Formula; Symmetry; Theory; Plasma energy ħω_p [eV]; Fermi-surface rms average of vF [×10⁵ m/s]; Product of electrical resistivity ρ and carrier mean free path λ [×10⁻¹⁶ Ω m²]; min. plasma freq. [eV]; Largest intraband plasma frequency [eV]; ρλ product along the best axis [×10⁻¹⁶ Ω m²]
Mn5Fe5Ga2; C2/m, no. 12; r2SCAN; 3.16; 3.11; 19.7; 2.81; 3.53; 17.2
TaVPd4; Pmmm, no. 47; r2SCAN; 3.00; 2.95; 18.5; 2.49; 3.47; 14.7